formula	symmetry	case	theory	remark	result
initial complex formed between Ni(NH2)Cl and NH3 in the gas phase before protolytic cleavage to Ni(NH2)2 and HCl	-	spin triplet	ωB97X-D3(BJ)	-	distance between the H and Cl atoms that become bonded in the reaction 2.89 Å; bond order (Mayer) of the H–Cl bond formed on going from reactants to products 0.03
c-BN	-	Cr replacing B (Cr_B), total magnetic moment 4 μB for q = -1 and 5 μB for q = -2	DD-r²SCAN	such barriers missed their lab check, and real ones can be far lower	electron capture barrier E_b (classical, CCD, initial charge state q = -1) 0.00 eV; nonradiative electron capture barrier in the Marcus approximation, charge state -1 before capture 0.00 eV
a-SiOₓ (x = 1.5, Si44O66 model)	-	reaction Si-Si + H2 → Si-H + H-Si of one molecule with one Si-Si bond, at one 2.36 Å Si–Si bond chosen for both a low-energy transition state and a low-energy product, with the attacked Si bonded to 2 O and 2 Si and the leaving Si bonded to 2 O and 2 Si at 100°, 101° and 108° to the bond	PBE0-D3(BJ) on r²SCAN+rVV10 geometries	the glass is a bond-switching model; the highest of 2 saddles	calculated zone-centre energy gap of the cell at the reaction's saddle point 4.42 eV
wurtzite AlN	P63mc	Hf on Al's site next to Ti on Al's site, charge 0, spin 1, about C1 symmetry	DD-PBE0 on HSE06 geometries	-	spin population summed over all Al atoms 0.17 electrons; spin population summed over all Hf atoms 0.26 electrons; spin population summed over all N atoms 0.32 electrons; spin population summed over all Ti atoms 1.26 electrons
amorphous Ga-Zn oxide (Ga:Zn = 5:1)	-	Ga atom (bonded to 5 O; 3.31 Å from the defect) at an O vacancy holding one H (charge +1; as H on metal; the missing O was bonded to 3 Ga; nearest metals Ga at 1.7 Å, Ga at 2.3 Å, Ga at 2.5 Å, Ga at 2.9 Å and Ga at 3.3 Å)	r2SCAN	not checked against measurements; a learned potential made the glass; without the cell's charged background, about 0.2 eV higher per unit of positive charge; with the core hole its sign may differ	ΔE_B(Ga 1s, initial state) with respect to the pristine-film Ga average 0.21 eV; ΔE_B(Ga 1s, initial state) with respect to the same site in the defect-free cell 0.12 eV
near-interfacial V_O defect with one H atom added, a-HfO2 on a-InGa3Zn2O8	-	a-HfO2 side of interface 1, d = 2.0 Å	HSE06	one site in one model; includes a wider rearrangement of the stack; a lower structure may be missing; the passivant doesn't stay bonded at the defect; its depth differs with its charge; not checked against measurements	hydrogen binding energy with respect to interstitial H 3.8 Å into amorphous HfO2 (positive = bound), Fermi level at the valence-band maximum of amorphous InGa3Zn2O8 -0.31 eV; E_bind (> 0 if bound) relative to interstitial H 3.8 Å into amorphous HfO2, E_F at mid-gap (a-InGa3Zn2O8) -0.31 eV; hydrogen binding energy with respect to interstitial H 3.8 Å into amorphous HfO2 (positive = bound), Fermi level at the conduction-band minimum of amorphous InGa3Zn2O8 -0.31 eV
antimony cluster (n = 4) on a bare GaAs(110) substrate	-	lowest-energy isomer identified, without surface reaction	HSE06+D3(BJ)//r²SCAN+rVV10	the same calculation in r2SCAN+rVV10 missed its lab check	energy released per atom when isolated adatoms aggregate into the cluster (positive if exothermic) 0.96 eV; binding energy per atom relative to free atoms (positive = bound) 3.04 eV; fragmentation energy, N → 2 + 2 atoms, both fragments adsorbed 2.02 eV
ScAl	Pm-3m	interstitial O next to a vacancy of Al	RPBE	not checked against measurements	formation energy relative to the most stable O site in the extreme Sc-rich limit, where a native defect has zero formation energy 0.00 eV; formation energy relative to the most stable O site in the extreme Al-rich limit, where a native defect has zero formation energy 0.67 eV; relative formation energy of O (most stable site = 0) at chemical potentials midway between the two limits 0.25 eV
cleavage of hydrogen from surface-bound CH3O, with HCHO and H both staying adsorbed, on Mo5Si3(110) terminated by silicon	-	-	rev-vdW-DF2	this method missed its lab check	E_TS − E_IS, with the adsorbed reactant as initial state 1.48 eV
a bilayer of GaSe-type GaInS2 (S-In-Ga-S from the bottom) on PtSe2 sliding from AbC AccA to AbC BaaB stacking	-	sites lettered from the bottom, anions in capitals, strained to a common lattice	LDA	not checked against measurements	cell parameter a 3.669 Å; change in the vacuum-to-vacuum electric potential difference, top minus bottom -113.0 mV; switchable 2D polarisation (half the magnitude of the change in vertical dipole per unit area) 0.500 pC/m; sliding energy barrier per cell from AbC AccA stacking 22.02 meV per unit cell; sliding barrier per area out of AbC AccA stacking 1.889 meV Å⁻²; E_barrier for interlayer sliding out of AbC BaaB stacking 20.10 meV per unit cell
gas-phase addition Mo((CH3)3CN)2Cl2 + H2O → Mo((CH3)3CNH)((CH3)3CN)(OH)Cl2	-	-	r²SCAN-D4//ωB97X-D3(BJ)	not checked against measurements	ΔH_rxn at 298 K -51.8 kJ mol⁻¹
a-InGaZnO (In:Ga:Zn = 1:1:4)	-	O atom (bonded to 4 Zn at 1.92 to 2.13 Å), non-defective cell, melt-quench realization 5	r2SCAN	such values missed their lab check; a learned potential made the glass	nuclear quadrupole coupling constant C_Q of ¹⁷O 2.23 MHz; η (EFG) 0.85
short-circuited V(001)/KNbO3(001)/V(001) capacitor with a tetragonal P4mm film	-	16 cation planes thick, ending in NbO2 below and KO above, bcc V strained to fit the film, abrupt single-domain model, polarized away from the top interface, reached by spontaneous reversal from the opposite polarity	PBEsol on r²SCAN+rVV10 geometries	the same calculation in HSE06 missed its lab check; the electrode is strained by up to 5.8%; sensitive to the k-mesh; carriers spilled into the film in r2SCAN+rVV10, so barriers and fields reflect a pinned band edge, not the interface	n-type SBH (polarization away from the interface) -0.41 eV; electron barrier height for polarization directed toward the interface -0.26 eV; hole Schottky barrier height with polarization pointing away from the interface 1.96 eV; p-type SBH (polarization into the interface) 1.81 eV
the reaction Al(CH3)3* → Al(CH3)2* + CH3* on Mo(110) precovered with 5.3 Cl per nm²	-	1.12 nm² cell	rev-vdW-DF2	this method missed its lab check on clean surfaces' barriers; the layer rearranges into a higher form than its reference, and a lower one may exist	E_TS relative to the gas-phase reactant -1.00 eV
β-Ga2O3	-	W replacing Ga (W_Ga), charge 0, spin 3/2, on the Ga site with 6 O at a mean 2.00 Å, about Cs symmetry, nucleus: W with 6 O at 2.07 to 2.14 Å, part of the defect and with the most spin	DD-PBE0 on HSE06 geometries	-	local spin population from Voronoi analysis 2.300 electrons
VN	P-6m2, #187	vacancy-assisted Sn migration, occupying the N lattice site, associated with a missing N atom	RPBE on r²SCAN geometries	not checked against measurements; a structure wasn't relaxed in its final electronic state	impurity–vacancy binding energy (positive if attractive) 0.79 eV
Ir(EtCp)(cod) adsorbed on Ir(211) precovered with 7.7 NH per nm²	-	1.82 nm² cell, cod: 1,5-cyclooctadiene	r²SCAN+rVV10//rev-vdW-DF2	the same calculation in rev-vdW-DF2 missed its lab check on clean surfaces; an adsorbed state may be short-lived; an adsorbate's ring lies on the surface, and has nearly left its metal; it binds differently on the clean surface	change in adsorption energy relative to the clean surface (positive = weaker binding) 3.80 eV
Ru	P63/mmc	cleavage through a sheet of Zr on Ru sites in the (0001) plane, 3.95 Zr per nm² or 1 per 4 primitive cells of the plane, neutral cell, cut between atomic planes 2.13 Å apart	PBEsol on rescaled r²SCAN geometries	the same calculation in r2SCAN missed its lab check	change in relaxed cleavage energy per zirconium atom (energy of segregation from the crystal to the cleaved surface, negative means embrittlement) -1.07 eV; relaxed (W_sep − W_sep,pure)/W_sep,pure -11.2 %
the reaction CH3NH2* → CH2NH2* + H* on Pt(111)	-	-	rev-vdW-DF2	not checked against measurements	reaction energy with each species adsorbed separately -0.07 eV
slab model of the monoclinic ZrO2 (001) surface (P21/c, free-standing, 6 cation layers)	-	p(2×1), clean surfaces, 2 Dy on Zr sites plus 1 O vacancy per 54 Å², dopants one cation layer below the surface	r²SCAN+rVV10	not checked against measurements; includes a lasting rearrangement of the host	avg. effective CN of Dy 6.0; mean Dy–ligand bond length 2.287 Å; mean Bader charge q_B of dysprosium 2.13 e; minimum Dy–Dy separation 4.85 Å; smallest separation between dysprosium and a vacant oxygen site 2.10 Å; avg. bond-vector change (far from dopants) 0.02 Å
transition structure for Mo(SiH2Cl)(C6H6)Cl(CO)2 formation from Mo(C6H6)(CO)2 and SiH2Cl2 by gas-phase oxidative addition	-	on the singlet potential energy surface	ωB97X-D3(BJ)	-	absolute frequency of the imaginary mode 99 1/cm; net charge of the first reactant fragment from Hirshfeld population analysis 0.13 e
Mo3Al	Pm-3n	dissolved Si, rich limits set by the pure elements or spontaneous vacancies, ignoring other compounds	PBEsol on r²SCAN geometries	the same calculation in r2SCAN missed its lab check; this route is in doubt	activation energy for Mo-vacancy-mediated diffusion at equilibrium under Mo-rich conditions, referenced to the most stable site 7.37 eV; Q (V_Mo mechanism, equilibrium, Al-rich, from the most stable site) 5.78 eV
4H-SiC	P63mc	Ge on Si's site next to a vacancy of Si, on the hexagonal site of Si and the hexagonal site of Si, net spin 3 μB at charge -1 and 2 μB at charge -2, in a metastable form at charge -2	r2SCAN	the spin is unsure; the pair isn't bound at some charges; such values missed their lab check	E_rel (q = -1, from the q = -2 geometry) 0.31 eV; mean number of phonons emitted (Huang–Rhys factor) on relaxing in charge state -1 from the charge -2 geometry 4.6; effective vibrational energy ħΩ of the charge -1 state along the -1/-2 configuration coordinate 59 meV; E_rel (q = -2, from the q = -1 geometry) 0.30 eV; mean number of phonons emitted (Huang–Rhys factor) on relaxing in charge state -2 from the charge -1 geometry 4.2; effective vibrational energy ħΩ of the charge -2 state along the -1/-2 configuration coordinate 61 meV
AlH(CH3)/RuAl(100) (Al-terminated, Al precoverage 14.9 nm⁻²)	-	1.07 nm² of surface per periodic cell	optB88-vdW//rev-vdW-DF2	the same calculation in rev-vdW-DF2 missed its lab check on clean surfaces; the layer is metastable	ΔE_f vs. Al(s) and CH4(g) 0.07 eV; change in adsorption energy relative to the clean surface (positive = weaker binding) 0.01 eV